Relaxed structures from a DFT study of Cr on Al's site in Al7BN8 (Cm)

They can include metastable forms and reference structures, such as a clean host or a free molecule. Learned potentials proposed many of the starting structures, and made any amorphous part.

A periodic cell (Al41B6CrN48, charge +3), relaxed in r2SCAN with forces of up to 0.24 eV/Å left:
96
Lattice="9.7657 0 0.0055 4.8829 -9.1373 0.0027 -0.0177 0 -10.5579" pbc="T T T"
Al 5 -6.074 -10.534
N 12.884 -6.099 -10.535
Al 9.884 -3.066 -10.531
N 8.002 -3.043 -10.537
Al 0.07 -0.001 -10.539
N 3.138 -0.003 -10.482
Cr 4.91 -0.003 -10.531
N 10.335 -7.676 -9.699
Al 12.33 -7.599 -9.664
N 5.454 -1.466 -9.702
Al 7.448 -1.542 -9.666
N 5.489 -7.629 -9.63
Al 7.339 -7.575 -9.587
Al 2.478 -4.624 -9.63
N 10.362 -4.623 -9.63
N 5.48 -4.518 -9.633
Al 7.361 -4.52 -9.627
Al 2.457 -1.568 -9.589
N 10.372 -1.511 -9.627
Al 4.935 -4.583 -7.85
N 7.919 -7.728 -7.798
Al 4.945 -7.604 -7.84
Al 9.811 -7.632 -7.798
N 12.782 -7.51 -7.826
N 3.022 -4.716 -7.797
Al 9.819 -4.558 -7.847
N 7.906 -4.428 -7.793
N 7.899 -1.634 -7.827
Al 4.928 -1.509 -7.8
Al 9.827 -1.536 -7.838
N 3.037 -1.416 -7.801
N 5.535 -6.09 -6.998
Al 7.374 -6.07 -6.968
N 10.584 -6.104 -7.033
B 12.21 -6.089 -7.001
Al 2.492 -3.073 -6.971
B 7.328 -3.058 -7.002
N 5.702 -3.036 -7.035
N 10.418 -3.049 -6.995
N 0.825 -0.001 -7.022
B 2.438 -0.002 -6.982
N 5.537 -0.001 -6.988
Al 7.378 -0.003 -6.978
N 12.734 -6.106 -5.397
N 7.851 -3.039 -5.398
N 2.978 -0.003 -5.412
Al 4.868 -6.087 -5.284
N 8.032 -6.092 -5.255
Al 9.908 -6.093 -5.257
N 3.148 -3.05 -5.257
Al 9.75 -3.055 -5.281
Al 5.025 -3.049 -5.26
Al 0.127 -0.001 -5.264
Al 4.876 -0.003 -5.262
N 8.021 -0.003 -5.261
Al 12.272 -7.663 -4.368
N 5.49 -7.587 -4.369
Al 7.36 -7.578 -4.402
N 5.5 -4.596 -4.363
Al 7.38 -4.603 -4.372
Al 2.498 -4.542 -4.376
N 10.383 -4.545 -4.361
Al 2.476 -1.564 -4.406
N 10.373 -1.553 -4.367
Al 7.389 -1.48 -4.369
N 10.386 -7.651 -4.328
N 5.503 -1.491 -4.331
Al 5.048 -7.606 -2.587
Al 9.742 -7.524 -2.617
Al 4.96 -4.561 -2.597
Al 9.843 -4.581 -2.594
Al 4.858 -1.618 -2.619
Al 9.931 -1.536 -2.585
N 12.862 -7.797 -2.489
N 7.869 -7.463 -2.529
N 7.923 -4.688 -2.514
N 3.041 -4.457 -2.518
N 2.983 -1.683 -2.532
N 7.981 -1.347 -2.49
Al 2.539 -0.004 -1.754
N 5.708 -6.067 -1.725
B 7.317 -6.057 -1.727
N 10.436 -6.107 -1.722
Al 12.279 -6.107 -1.701
B 2.434 -3.086 -1.732
N 10.59 -3.074 -1.722
N 5.553 -3.034 -1.725
Al 7.396 -3.037 -1.703
N 0.706 -0.002 -1.705
B 7.864 -0.002 -1.733
N 5.241 -0.003 -1.612
N 7.94 -0.003 -0.175
N 7.861 -6.091 -0.11
N 2.978 -3.053 -0.113
Al 9.738 -6.05 -0.039
Al 4.855 -3.091 -0.042

A periodic cell (Al41B6CrN48, charge +1, atomic moments summing to 1.8 μB), relaxed in r2SCAN with forces of up to 0.20 eV/Å left:
96
Lattice="9.7657 0 0.0055 4.8829 -9.1373 0.0027 -0.0177 0 -10.5579" pbc="T T T"
Al 5.01 -6.091 -10.538
N 12.894 -6.093 -10.531
N 8.012 -3.05 -10.533
Al 9.893 -3.05 -10.534
N 3.174 -0.003 -10.539
Al 9.74 -0.001 -10.55
N 5.49 -7.647 -9.64
Al 7.373 -7.637 -9.636
N 10.37 -7.581 -9.629
Al 12.285 -7.571 -9.628
Al 2.484 -4.607 -9.641
N 10.368 -4.603 -9.632
N 5.485 -4.539 -9.634
Al 7.366 -4.536 -9.638
N 5.487 -1.56 -9.632
Al 7.402 -1.572 -9.631
Al 2.49 -1.505 -9.638
N 10.372 -1.493 -9.636
Al 4.957 -7.607 -7.853
Al 4.944 -4.584 -7.854
Al 9.827 -4.558 -7.851
N 7.911 -7.741 -7.799
Al 9.813 -7.628 -7.824
N 12.801 -7.494 -7.796
N 3.028 -4.701 -7.8
N 7.912 -4.443 -7.797
N 7.917 -1.651 -7.799
Al 4.932 -1.514 -7.827
Al 9.839 -1.534 -7.849
N 3.029 -1.404 -7.802
N 5.536 -6.093 -6.995
Al 7.374 -6.089 -6.977
N 10.583 -6.096 -7.019
B 12.215 -6.091 -6.992
Al 2.49 -3.055 -6.979
B 7.332 -3.054 -6.994
N 5.7 -3.045 -7.021
N 10.418 -3.048 -6.991
N 0.82 -0.001 -7.015
B 2.443 -0.004 -6.995
N 5.537 -0.002 -6.994
Al 7.38 -0.003 -6.98
N 12.739 -6.096 -5.397
N 7.856 -3.048 -5.399
N 2.975 -0.003 -5.405
Al 4.874 -6.095 -5.279
N 8.019 -6.095 -5.255
Al 9.895 -6.089 -5.257
Al 5.012 -3.053 -5.258
N 3.136 -3.048 -5.258
Al 9.756 -3.047 -5.275
Al 0.124 -0.002 -5.259
Al 4.874 -0.002 -5.274
N 8.015 -0.003 -5.257
Al 12.262 -7.651 -4.368
N 5.491 -7.592 -4.355
Al 7.369 -7.584 -4.376
N 10.379 -7.642 -4.356
N 5.495 -4.598 -4.358
Al 7.375 -4.605 -4.368
Al 2.493 -4.538 -4.372
N 10.378 -4.543 -4.356
Al 2.485 -1.559 -4.378
N 5.496 -1.499 -4.358
Al 7.38 -1.492 -4.37
N 10.373 -1.549 -4.353
Al 4.964 -7.626 -2.578
Al 9.813 -7.571 -2.6
Al 4.957 -4.565 -2.585
Al 9.839 -4.576 -2.582
Al 4.93 -1.571 -2.602
Al 9.848 -1.514 -2.575
N 12.805 -7.755 -2.512
N 7.914 -7.49 -2.524
N 7.92 -4.697 -2.52
N 3.038 -4.447 -2.522
N 3.03 -1.655 -2.527
N 7.925 -1.389 -2.514
N 5.714 -0.001 -1.769
N 5.708 -6.091 -1.737
B 7.332 -6.087 -1.722
N 10.428 -6.093 -1.714
Al 12.271 -6.095 -1.699
B 2.449 -3.058 -1.725
N 5.545 -3.048 -1.716
Al 7.388 -3.049 -1.702
N 10.591 -3.049 -1.734
N 0.666 -0.001 -1.704
Al 2.507 -0.004 -1.722
B 7.378 -0.003 -1.748
N 7.861 -6.093 -0.118
N 2.978 -3.05 -0.121
N 7.828 -0.003 -0.116
Al 9.747 -6.067 -0.014
Al 4.864 -3.075 -0.016
Cr 5.109 -0.002 -0.001

A periodic cell (Al41B6CrN48, charge -1, atomic moments summing to 3.2 μB), relaxed in r2SCAN with forces of up to 0.24 eV/Å left:
96
Lattice="9.7657 0 0.0055 4.8829 -9.1373 0.0027 -0.0177 0 -10.5579" pbc="T T T"
Al 9.721 -0.002 -10.551
Al 5.003 -6.106 -10.54
N 12.897 -6.093 -10.536
N 8.014 -3.05 -10.539
Al 9.886 -3.035 -10.536
N 3.052 -0.003 -10.52
Al 2.481 -4.603 -9.655
Al 7.365 -4.54 -9.652
Al 7.371 -7.651 -9.638
N 5.475 -7.646 -9.634
Al 12.229 -7.563 -9.625
N 5.489 -4.576 -9.642
N 10.371 -4.566 -9.639
Al 7.346 -1.581 -9.628
Al 2.489 -1.492 -9.64
N 10.358 -1.494 -9.631
N 10.389 -7.443 -9.544
N 5.504 -1.698 -9.546
Al 4.945 -7.605 -7.859
Al 4.951 -4.58 -7.867
Al 9.835 -4.561 -7.864
Al 9.828 -1.537 -7.855
N 7.901 -7.744 -7.781
Al 9.822 -7.62 -7.838
N 12.8 -7.488 -7.781
N 3.031 -4.692 -7.805
N 7.915 -4.452 -7.802
N 7.917 -1.657 -7.784
Al 4.94 -1.522 -7.84
N 3.02 -1.4 -7.783
N 5.534 -6.093 -6.995
Al 7.373 -6.093 -6.979
N 10.586 -6.073 -6.991
B 12.21 -6.09 -6.986
Al 2.49 -3.05 -6.981
N 5.703 -3.067 -6.993
B 7.327 -3.054 -6.988
N 10.416 -3.048 -6.991
N 0.811 -0.001 -7.015
B 2.445 -0.004 -6.999
N 5.535 -0.001 -6.986
Al 7.374 -0.003 -6.981
N 12.749 -6.09 -5.39
N 7.866 -3.054 -5.393
N 2.982 -0.003 -5.394
Al 4.88 -6.098 -5.278
N 8.013 -6.087 -5.254
Al 9.889 -6.077 -5.254
N 3.131 -3.054 -5.256
Al 5.006 -3.064 -5.255
Al 9.762 -3.044 -5.274
Al 0.125 -0.002 -5.26
Al 4.883 -0.002 -5.271
N 8.012 -0.003 -5.252
N 5.507 -7.593 -4.365
Al 7.386 -7.585 -4.367
N 10.371 -7.62 -4.375
Al 12.25 -7.645 -4.367
N 5.495 -4.607 -4.35
Al 7.375 -4.604 -4.361
Al 2.492 -4.54 -4.364
Al 2.503 -1.557 -4.369
N 5.488 -1.52 -4.377
Al 7.368 -1.499 -4.369
N 10.389 -1.547 -4.362
N 10.378 -4.535 -4.347
Al 4.971 -7.625 -2.587
Al 9.844 -7.603 -2.578
Al 4.96 -4.563 -2.574
Al 9.842 -4.578 -2.571
Al 4.962 -1.538 -2.579
Al 9.855 -1.516 -2.584
N 12.835 -7.724 -2.54
N 7.921 -7.494 -2.523
N 7.927 -4.696 -2.521
N 3.045 -4.448 -2.525
N 3.038 -1.651 -2.526
N 7.953 -1.42 -2.542
N 5.795 0 -1.964
B 7.329 -0.003 -1.805
N 5.715 -6.097 -1.74
B 7.343 -6.099 -1.713
N 10.436 -6.084 -1.717
Al 12.275 -6.099 -1.701
N 5.553 -3.056 -1.719
B 2.459 -3.046 -1.715
Al 7.392 -3.045 -1.703
N 10.598 -3.043 -1.737
N 0.65 -0.002 -1.717
Al 2.502 -0.003 -1.689
N 7.864 -6.091 -0.127
N 2.981 -3.053 -0.129
N 7.81 -0.004 -0.114
Al 9.766 -6.084 0.004
Al 4.882 -3.059 0.003
Cr 5.089 -0.004 -0.032

A periodic cell (Al41B6CrN48, charge -3, atomic moments summing to 3.2 μB), relaxed in r2SCAN with forces of up to 0.35 eV/Å left:
96
Lattice="9.7657 0 0.0055 4.8829 -9.1373 0.0027 -0.0177 0 -10.5579" pbc="T T T"
Al 4.983 -6.124 -10.538
N 12.878 -6.083 -10.525
N 3.03 -0.016 -10.509
Al 2.48 -4.591 -9.65
N 5.487 -4.587 -9.66
Al 7.367 -4.547 -9.718
Al 7.353 -1.58 -9.694
N 5.463 -7.659 -9.619
Al 7.36 -7.667 -9.613
Al 12.221 -7.55 -9.601
N 10.373 -4.556 -9.634
N 5.509 -1.702 -9.562
Al 2.486 -1.508 -9.636
N 10.36 -1.503 -9.625
N 10.383 -7.426 -9.537
Al 4.95 -4.58 -7.883
Al 9.828 -4.551 -7.86
N 7.911 -4.469 -7.878
N 7.915 -1.639 -7.86
Al 4.939 -1.524 -7.858
N 7.9 -7.746 -7.759
Al 4.942 -7.607 -7.844
Al 9.822 -7.618 -7.832
N 12.797 -7.487 -7.758
N 3.029 -4.69 -7.802
Al 9.822 -1.546 -7.849
N 3.019 -1.403 -7.78
B 7.331 -3.051 -7.067
B 7.336 -9.135 -6.977
N 5.537 -6.088 -6.997
Al 7.38 -6.064 -6.967
N 10.585 -6.073 -6.988
B 12.217 -6.098 -6.97
Al 2.483 -3.05 -6.96
N 5.678 -3.066 -7.035
N 10.408 -3.049 -6.961
N 0.81 -0.002 -7.008
N 5.539 -0.008 -6.992
Al 7.38 -0.034 -6.969
N 7.836 -3.053 -5.608
N 7.881 -9.133 -5.39
N 12.768 -6.097 -5.392
Al 4.905 -6.083 -5.267
Al 5.043 -3.062 -5.261
Al 4.908 -0.015 -5.261
Al 9.884 -6.073 -5.248
N 8.011 -6.043 -5.233
N 3.152 -3.053 -5.249
Al 9.699 -3.048 -5.207
Al 0.121 -0.005 -5.25
N 8.011 -0.044 -5.233
Al 12.255 -7.662 -4.361
N 5.506 -7.592 -4.361
Al 7.391 -7.563 -4.355
N 10.373 -7.621 -4.38
N 5.522 -4.598 -4.351
N 10.415 -4.559 -4.357
Al 2.512 -4.543 -4.351
Al 2.516 -1.556 -4.354
N 5.518 -1.523 -4.371
N 10.416 -1.528 -4.368
Al 7.45 -4.462 -4.277
Al 7.443 -1.635 -4.29
Al 4.947 -7.65 -2.58
Al 9.821 -7.569 -2.581
Al 5.005 -4.574 -2.571
Al 9.741 -4.504 -2.607
Al 9.759 -1.582 -2.611
Al 5.003 -1.519 -2.571
N 12.815 -7.653 -2.537
N 7.91 -7.569 -2.517
N 3.076 -4.434 -2.515
N 3.066 -1.665 -2.517
N 7.864 -4.92 -2.416
N 7.895 -1.192 -2.439
N 10.636 -9.075 -1.925
Al 7.476 -3.047 -1.905
B 12.193 -9.062 -1.783
B 7.331 -6.172 -1.687
N 5.683 -6.148 -1.719
Al 12.253 -6.052 -1.703
N 10.411 -6.037 -1.73
N 5.593 -3.053 -1.738
B 2.48 -3.044 -1.721
N 10.642 -3.042 -1.72
N 0.631 -0.042 -1.726
Al 2.485 -0.048 -1.691
N 12.687 -9.093 -0.065
N 7.858 -6.146 -0.087
N 3.011 -3.054 -0.116
N 8.036 -3.054 -0.063
Al 9.758 -6.074 -0.003
Al 4.914 -3.063 -0.027
Al 9.901 -3.035 0.004
Cr 5.066 -0.007 -0.006
Al 9.728 -0.012 0.001

A periodic cell (Al41B6CrN48, charge -2, atomic moments summing to 3.7 μB), relaxed in r2SCAN with forces of up to 0.38 eV/Å left:
96
Lattice="9.7657 0 0.0055 4.8829 -9.1373 0.0027 -0.0177 0 -10.5579" pbc="T T T"
Al 4.989 -6.085 -10.539
N 12.889 -6.098 -10.541
Al 9.872 -3.057 -10.535
N 8.006 -3.044 -10.543
N 2.826 -0.003 -10.453
Al 12.229 -7.609 -9.665
Al 2.471 -4.618 -9.662
Al 7.353 -4.526 -9.66
Al 7.346 -1.533 -9.668
N 5.449 -7.606 -9.612
Al 7.33 -7.624 -9.613
N 10.401 -7.513 -9.567
N 10.357 -4.597 -9.642
N 5.474 -4.544 -9.645
N 5.518 -1.627 -9.57
Al 2.447 -1.519 -9.615
N 10.331 -1.534 -9.609
Al 4.928 -7.597 -7.851
Al 9.832 -7.637 -7.862
Al 4.945 -4.57 -7.87
Al 9.828 -4.571 -7.867
Al 4.95 -1.504 -7.865
N 7.904 -7.739 -7.77
N 12.79 -7.493 -7.78
N 3.023 -4.697 -7.809
N 7.907 -4.448 -7.807
N 7.907 -1.652 -7.783
Al 9.81 -1.544 -7.847
N 3.023 -1.405 -7.773
N 5.529 -6.082 -6.993
Al 7.372 -6.088 -6.978
N 10.58 -6.085 -6.991
B 12.204 -6.104 -6.996
Al 2.489 -3.055 -6.981
N 5.696 -3.054 -6.993
N 10.412 -3.058 -6.989
B 7.321 -3.04 -6.998
N 0.807 -0.001 -7.016
B 2.446 -0.004 -6.999
N 5.53 -0.002 -6.967
Al 7.367 -0.004 -6.975
N 12.742 -6.096 -5.391
N 7.86 -3.048 -5.394
N 2.984 -0.004 -5.388
Al 4.874 -6.093 -5.278
N 8.016 -6.081 -5.257
N 3.134 -3.062 -5.26
Al 9.757 -3.049 -5.274
Al 0.125 -0.002 -5.258
Al 4.885 -0.003 -5.252
Al 9.892 -6.092 -5.243
Al 5.01 -3.05 -5.244
N 8.01 -0.003 -5.244
N 5.514 -7.587 -4.381
Al 7.39 -7.579 -4.369
N 5.497 -4.603 -4.353
Al 7.378 -4.6 -4.358
Al 2.495 -4.544 -4.362
Al 2.507 -1.565 -4.372
N 10.396 -1.553 -4.379
N 10.366 -7.627 -4.339
Al 12.251 -7.647 -4.346
N 10.38 -4.539 -4.35
N 5.484 -1.514 -4.34
Al 7.369 -1.497 -4.349
N 12.889 -7.698 -2.551
Al 5.006 -7.621 -2.592
Al 4.962 -4.555 -2.572
Al 9.844 -4.586 -2.569
Al 9.889 -1.519 -2.589
N 8.008 -1.448 -2.553
Al 9.847 -7.645 -2.504
N 7.901 -7.462 -2.537
N 7.932 -4.695 -2.525
N 3.05 -4.45 -2.529
N 3.017 -1.681 -2.541
Al 4.964 -1.496 -2.506
N 5.942 -0.001 -1.951
B 7.433 -0.002 -1.778
N 5.718 -6.086 -1.737
B 7.343 -6.105 -1.72
N 10.449 -6.083 -1.722
Al 12.285 -6.101 -1.708
N 5.564 -3.058 -1.723
N 10.6 -3.053 -1.733
B 2.459 -3.038 -1.722
Al 7.401 -3.043 -1.71
N 0.687 -0.001 -1.749
Al 2.546 -0.003 -1.674
Cr 4.85 -0.001 -0.221
N 7.86 -6.085 -0.113
N 2.977 -3.059 -0.115
N 7.937 -0.003 -0.13
Al 9.768 -6.141 -0.001
Al 4.884 -3 -0.002
Al 0.069 -0.002 0

A periodic cell (Al41B6CrN48, atomic moments summing to 2.6 μB), relaxed in r2SCAN with forces of up to 0.22 eV/Å left:
96
Lattice="9.7657 0 0.0055 4.8829 -9.1373 0.0027 -0.0177 0 -10.5579" pbc="T T T"
Al 5.008 -6.109 -10.542
N 12.898 -6.088 -10.539
N 8.014 -3.055 -10.54
Al 9.889 -3.035 -10.539
N 3.142 -0.005 -10.524
Cr 5.126 -0.007 -10.519
Al 9.726 -0.003 -10.549
N 5.486 -7.652 -9.638
Al 7.378 -7.648 -9.643
Al 12.252 -7.553 -9.628
N 10.377 -7.468 -9.599
Al 2.48 -4.603 -9.649
N 5.487 -4.575 -9.637
N 10.369 -4.568 -9.635
Al 7.363 -4.542 -9.646
N 5.491 -1.678 -9.595
Al 7.367 -1.591 -9.628
Al 2.494 -1.497 -9.644
N 10.368 -1.49 -9.634
Al 4.951 -7.607 -7.858
Al 4.948 -4.588 -7.86
Al 9.831 -4.553 -7.858
Al 9.834 -1.534 -7.854
N 7.908 -7.742 -7.794
Al 9.82 -7.611 -7.838
N 12.798 -7.489 -7.792
N 3.029 -4.696 -7.803
N 7.913 -4.448 -7.8
N 7.915 -1.656 -7.793
Al 4.936 -1.533 -7.837
N 3.026 -1.403 -7.795
N 5.535 -6.097 -6.993
Al 7.375 -6.093 -6.979
N 10.585 -6.081 -7.006
B 12.214 -6.088 -6.991
Al 2.491 -3.051 -6.98
N 5.702 -3.061 -7.005
B 7.331 -3.057 -6.992
N 10.418 -3.044 -6.989
N 0.816 -0.001 -7.016
B 2.446 -0.005 -6.997
N 5.534 -0.002 -7.005
Al 7.377 -0.004 -6.984
N 12.744 -6.092 -5.395
N 7.862 -3.051 -5.396
N 2.979 -0.003 -5.401
Al 4.877 -6.097 -5.278
N 8.015 -6.092 -5.254
Al 9.891 -6.084 -5.255
Al 5.009 -3.057 -5.254
N 3.133 -3.049 -5.256
Al 9.759 -3.044 -5.274
Al 0.126 -0.001 -5.261
Al 4.879 -0.001 -5.28
N 8.013 -0.002 -5.257
N 5.498 -7.594 -4.359
Al 7.379 -7.586 -4.368
N 10.376 -7.634 -4.366
Al 12.256 -7.647 -4.369
N 5.496 -4.603 -4.357
Al 7.376 -4.604 -4.365
Al 2.494 -4.539 -4.368
N 10.379 -4.539 -4.355
Al 2.495 -1.556 -4.37
N 5.494 -1.505 -4.367
Al 7.375 -1.495 -4.371
N 10.38 -1.546 -4.355
Al 4.965 -7.628 -2.582
Al 9.832 -7.592 -2.586
Al 4.957 -4.564 -2.583
Al 9.838 -4.575 -2.582
Al 4.949 -1.546 -2.587
Al 9.848 -1.512 -2.579
N 12.814 -7.745 -2.524
N 7.92 -7.492 -2.52
N 7.922 -4.695 -2.522
N 3.04 -4.447 -2.525
N 3.037 -1.65 -2.522
N 7.931 -1.397 -2.526
N 10.622 -9.134 -1.831
B 7.338 -0.002 -1.769
N 5.709 -6.094 -1.742
B 7.336 -6.093 -1.719
N 10.429 -6.085 -1.72
Al 12.27 -6.096 -1.703
B 2.452 -3.051 -1.721
N 5.544 -3.053 -1.719
Al 7.386 -3.046 -1.704
N 10.591 -3.045 -1.74
N 0.659 -0.001 -1.707
Al 2.51 -0.002 -1.695
N 7.862 -6.09 -0.126
N 2.977 -3.054 -0.129
N 7.806 -0.004 -0.104
Al 9.754 -6.052 -0.009
Al 4.869 -3.092 -0.008

A periodic cell (Al41B6CrN48, charge +2, atomic moments summing to 0.9 μB), relaxed in r2SCAN with forces of up to 0.26 eV/Å left:
96
Lattice="9.7657 0 0.0055 4.8829 -9.1373 0.0027 -0.0177 0 -10.5579" pbc="T T T"
Al 5.003 -6.079 -10.538
N 12.891 -6.099 -10.538
Al 9.886 -3.066 -10.534
N 8.007 -3.048 -10.541
Al 0.07 -0.004 -10.542
N 3.116 -0.006 -10.493
N 10.361 -7.644 -9.666
Al 12.305 -7.593 -9.664
Al 7.421 -1.554 -9.666
N 5.478 -1.505 -9.668
N 5.49 -7.629 -9.635
Al 7.356 -7.607 -9.618
Al 2.483 -4.617 -9.642
N 10.367 -4.622 -9.636
N 5.484 -4.525 -9.639
Al 7.366 -4.53 -9.639
Al 2.472 -1.54 -9.619
N 10.372 -1.515 -9.632
Al 4.946 -7.608 -7.852
Al 4.94 -4.585 -7.859
Al 9.823 -4.561 -7.857
N 7.912 -7.736 -7.802
Al 9.81 -7.636 -7.823
N 12.788 -7.508 -7.823
N 3.024 -4.713 -7.803
N 7.907 -4.435 -7.799
N 7.903 -1.642 -7.825
Al 4.927 -1.51 -7.826
Al 9.828 -1.538 -7.849
N 3.03 -1.414 -7.804
N 5.532 -6.093 -7.001
Al 7.372 -6.082 -6.981
N 10.582 -6.103 -7.033
B 12.208 -6.092 -7.006
Al 2.488 -3.066 -6.982
B 7.324 -3.057 -7.008
N 10.414 -3.052 -6.998
N 5.698 -3.041 -7.036
N 0.821 -0.003 -7.027
B 2.441 -0.005 -6.996
N 5.533 -0.004 -6.99
Al 7.375 -0.005 -6.988
N 12.735 -6.107 -5.399
N 7.851 -3.041 -5.4
N 2.975 -0.006 -5.409
Al 4.867 -6.091 -5.288
N 8.027 -6.089 -5.264
Al 9.903 -6.094 -5.266
N 3.143 -3.057 -5.266
Al 5.02 -3.051 -5.268
Al 9.749 -3.055 -5.285
Al 0.122 -0.004 -5.273
Al 4.874 -0.004 -5.266
N 8.015 -0.004 -5.266
Al 12.267 -7.665 -4.369
N 5.489 -7.591 -4.376
Al 7.361 -7.577 -4.406
N 5.496 -4.598 -4.367
Al 7.376 -4.604 -4.377
Al 2.494 -4.545 -4.38
N 10.379 -4.547 -4.364
Al 2.477 -1.569 -4.407
N 10.371 -1.554 -4.373
Al 7.384 -1.481 -4.37
N 10.383 -7.645 -4.339
N 5.5 -1.5 -4.341
Al 5.051 -7.61 -2.59
Al 9.739 -7.529 -2.619
Al 4.957 -4.565 -2.596
Al 9.838 -4.581 -2.594
Al 4.853 -1.616 -2.622
Al 9.934 -1.535 -2.587
N 12.864 -7.797 -2.495
N 7.861 -7.454 -2.541
N 7.92 -4.682 -2.524
N 3.039 -4.467 -2.527
N 2.974 -1.695 -2.542
N 7.981 -1.35 -2.496
N 5.707 -6.07 -1.731
B 7.32 -6.067 -1.732
N 10.433 -6.103 -1.728
Al 12.276 -6.111 -1.701
B 2.436 -3.083 -1.735
N 10.589 -3.075 -1.728
N 5.55 -3.041 -1.731
Al 7.393 -3.037 -1.704
N 0.707 -0.004 -1.713
Al 2.555 -0.005 -1.733
N 5.219 -0.005 -1.697
B 7.856 -0.004 -1.736
N 7.929 -0.005 -0.182
N 7.867 -6.09 -0.119
N 2.983 -3.057 -0.121
Al 9.75 -6.073 -0.029
Al 4.866 -3.074 -0.032
Cr 4.985 -0.007 -0.017

A periodic cell (Al41B6CrN48, charge +3), relaxed in r2SCAN with forces of up to 0.38 eV/Å left:
96
Lattice="9.7657 0 0.0055 4.8829 -9.1373 0.0027 -0.0177 0 -10.5579" pbc="T T T"
Al 9.97 -9.101 -10.531
N 7.986 -9.018 -10.476
Al 9.815 -6.069 -10.536
N 12.921 -6.074 -10.53
N 7.998 -3.029 -10.534
Al 9.876 -3.026 -10.529
N 10.432 -7.561 -9.655
Cr 7.401 -7.531 -9.672
N 5.613 -7.603 -9.629
Al 12.295 -7.57 -9.644
Al 2.486 -4.586 -9.63
N 10.358 -4.572 -9.619
N 5.493 -4.517 -9.629
Al 7.355 -4.451 -9.584
Al 2.448 -1.486 -9.58
N 5.437 -1.52 -9.624
Al 7.343 -1.534 -9.641
N 10.354 -1.466 -9.608
N 8.017 -7.319 -8.132
Al 9.951 -7.545 -7.891
Al 4.931 -4.562 -7.85
Al 4.974 -7.617 -7.786
N 12.837 -7.509 -7.807
N 3.029 -4.701 -7.789
Al 9.826 -4.53 -7.839
N 7.91 -4.342 -7.78
N 7.866 -1.625 -7.796
Al 9.764 -1.559 -7.846
Al 4.933 -1.492 -7.832
N 2.984 -1.403 -7.725
N 10.369 -9.084 -7.008
Al 12.233 -9.122 -6.977
N 5.541 -6.082 -6.995
N 10.605 -6.052 -7.006
B 12.228 -6.047 -6.966
Al 7.353 -5.922 -6.979
N 5.672 -3.022 -7.009
B 7.311 -2.998 -6.985
N 10.405 -3.032 -6.974
N 0.829 -0.058 -6.974
Al 2.471 -3.109 -6.937
B 2.287 -0.421 -6.754
N 12.728 -6.085 -5.394
N 7.836 -3.026 -5.393
N 2.931 -0.063 -5.411
N 12.856 -9.132 -5.252
Al 4.855 -6.082 -5.27
N 8.006 -6.097 -5.292
Al 9.887 -6.082 -5.256
Al 9.733 -3.04 -5.257
Al 4.857 0.001 -5.281
N 3.11 -3.055 -5.224
Al 4.988 -3.043 -5.248
Al 0.063 -0.009 -5.211
N 5.469 -7.59 -4.367
Al 7.335 -7.588 -4.426
N 10.336 -7.637 -4.363
Al 12.221 -7.64 -4.367
N 5.483 -4.592 -4.36
Al 7.359 -4.586 -4.389
N 5.458 -1.488 -4.358
Al 7.338 -1.483 -4.358
Al 2.464 -4.543 -4.345
N 10.349 -4.54 -4.344
Al 2.462 -1.602 -4.297
N 10.354 -1.547 -4.328
Al 4.912 -7.622 -2.599
Al 9.83 -7.581 -2.589
N 7.889 -7.459 -2.559
Al 9.828 -4.569 -2.571
Al 4.923 -4.524 -2.595
Al 4.949 -1.52 -2.574
Al 9.808 -1.504 -2.561
N 12.773 -7.735 -2.518
N 7.892 -4.718 -2.53
N 3.013 -4.42 -2.499
N 3.027 -1.623 -2.468
N 7.895 -1.383 -2.513
B 7.27 -6.087 -1.953
N 5.705 -6.083 -1.779
N 5.529 -9.112 -1.707
Al 7.351 -9.101 -1.743
N 10.563 -9.117 -1.737
B 12.214 -9.126 -1.741
N 10.406 -6.078 -1.7
Al 12.257 -6.08 -1.699
B 2.428 -3.03 -1.697
N 5.523 -3.035 -1.709
Al 7.358 -3.039 -1.7
N 10.57 -3.03 -1.719
N 12.753 -9.121 -0.112
N 7.851 -6.117 -0.068
N 2.961 -3.002 -0.084
Al 5.029 -6.01 -0.024
Al 4.863 -3.021 0.001
Al 9.747 -0.025 -0.016
